Calculated properties

CaSb2ZrO6 in R3 / DFT (r2SCAN) (remark: doubtful) / stiffness matrix element C13: 35.38 GPa / stiffness matrix element C33: 66.01 GPa / stiffness matrix element C44: 17.22 GPa / VRH Poisson's ratio: 0.336 / longitudinal wave speed c_L in a polycrystal: 4.535 km/s / v_t (polycrystal): 2.255 km/s
MoCu in P4/mmm, #123 / DFT (r2SCAN) / stiffness matrix element C13: 167.5 GPa / stiffness matrix element C33: 265.4 GPa / stiffness matrix element C44: 122.0 GPa / VRH Poisson's ratio: 0.382 / longitudinal wave speed c_L in a polycrystal: 5.438 km/s / v_t (polycrystal): 2.376 km/s
LaTeF in P4/nmm, #129 / DFT (LDA) / stiffness matrix element C13: 65.49 GPa / stiffness matrix element C33: 106.0 GPa / stiffness matrix element C44: 51.03 GPa / VRH Poisson's ratio: 0.285 / longitudinal wave speed c_L in a polycrystal: 4.394 km/s / v_t (polycrystal): 2.410 km/s
AgCd₂GaTe₄ in I4̄2m, #121 / DFT (PBEsol) / stiffness matrix element C13: 38.37 GPa / stiffness matrix element C33: 57.12 GPa / stiffness matrix element C44: 21.65 GPa / VRH Poisson's ratio: 0.342 / longitudinal wave speed c_L in a polycrystal: 3.334 km/s / v_t (polycrystal): 1.633 km/s
InVSe₂ in P6̄m2, #187 / DFT (PBEsol) / stiffness matrix element C13: 17.28 GPa / stiffness matrix element C33: 113.8 GPa / stiffness matrix element C44: 11.78 GPa / VRH Poisson's ratio: 0.296 / longitudinal wave speed c_L in a polycrystal: 3.795 km/s / v_t (polycrystal): 2.042 km/s
AuSn2In in P4/mmm / DFT (PBEsol) / stiffness matrix element C13: 66.96 GPa / stiffness matrix element C33: 72.96 GPa / stiffness matrix element C44: 14.45 GPa / VRH Poisson's ratio: 0.451 / longitudinal wave speed c_L in a polycrystal: 2.836 km/s / v_t (polycrystal): 0.848 km/s
TaIr₂Cu in I4/mmm, #139 / DFT (PBEsol) / stiffness matrix element C13: 259.8 GPa / stiffness matrix element C33: 388.6 GPa / stiffness matrix element C44: 156.2 GPa / polarization-averaged intraband plasma energy: 5.732 eV / in-plane Drude plasma frequency: 4.859 eV / intraband plasma frequency ω_p (E ∥ c): 7.165 eV
Mg₃P₂ (trimagnesium diphosphide) in P3̄m1, #164 / DFT (r2SCAN) / stiffness matrix element C13: 31.13 GPa / stiffness matrix element C33: 112.5 GPa / stiffness matrix element C44: 32.64 GPa / VRH Poisson's ratio: 0.302 / longitudinal wave speed c_L in a polycrystal: 6.802 km/s / v_t (polycrystal): 3.626 km/s
CsRb3Se2 in P-4m2 / DFT (PBEsol) / stiffness matrix element C13: 9.59 GPa / stiffness matrix element C33: 25.72 GPa / stiffness matrix element C44: 5.39 GPa / VRH Poisson's ratio: 0.313 / longitudinal wave speed c_L in a polycrystal: 2.598 km/s / v_t (polycrystal): 1.355 km/s
CaCdLaAg in P4mm, #99 / hybrid DFT (HSE06) / stiffness matrix element C13: 28.41 GPa / stiffness matrix element C33: 61.35 GPa / stiffness matrix element C44: 22.57 GPa / VRH Poisson's ratio: 0.289 / longitudinal wave speed c_L in a polycrystal: 3.274 km/s / v_t (polycrystal): 1.785 km/s
Mg2HgZnSe4 in I-42m / DFT (LDA) / stiffness matrix element C13: 52.33 GPa / stiffness matrix element C33: 63.49 GPa / stiffness matrix element C44: 19.09 GPa / VRH Poisson's ratio: 0.384 / longitudinal wave speed c_L in a polycrystal: 3.887 km/s / v_t (polycrystal): 1.688 km/s
BeCdHgTe₃ in P3m1, #156 / DFT (PBEsol) / stiffness matrix element C13: 31.56 GPa / stiffness matrix element C33: 88.54 GPa / stiffness matrix element C44: 15.97 GPa / VRH Poisson's ratio: 0.331 / longitudinal wave speed c_L in a polycrystal: 3.243 km/s / v_t (polycrystal): 1.629 km/s
Y₂GeC in R3̄m, #166 / DFT (PBEsol) / stiffness matrix element C13: 46.52 GPa / stiffness matrix element C33: 147.7 GPa / stiffness matrix element C44: 54.81 GPa / VRH Poisson's ratio: 0.246 / longitudinal wave speed c_L in a polycrystal: 5.368 km/s / v_t (polycrystal): 3.117 km/s
Mo3In in P4/mmm / optB88-vdW / stiffness matrix element C13: 133.3 GPa / stiffness matrix element C33: 192.6 GPa / stiffness matrix element C44: 93.11 GPa / VRH Poisson's ratio: 0.320 / longitudinal wave speed c_L in a polycrystal: 5.117 km/s / v_t (polycrystal): 2.633 km/s
SrCdOSe in P6₃mc, #186 / DFT (PBEsol) / stiffness matrix element C13: 40.84 GPa / stiffness matrix element C33: 72.06 GPa / stiffness matrix element C44: 25.13 GPa / VRH Poisson's ratio: 0.317 / longitudinal wave speed c_L in a polycrystal: 4.031 km/s / v_t (polycrystal): 2.085 km/s
YRuAl in P6̄m2, #187 / DFT (PBEsol) / stiffness matrix element C13: 66.86 GPa / stiffness matrix element C33: 120.0 GPa / stiffness matrix element C44: 37.75 GPa / polarization-averaged intraband plasma energy: 4.951 eV / in-plane Drude plasma frequency: 5.546 eV / intraband plasma frequency ω_p (E ∥ c): 3.469 eV